Computed values

We ran DFT-r2SCAN on Ta5Cr (space group C2/m) and found that its C46 is -2.9 GPa.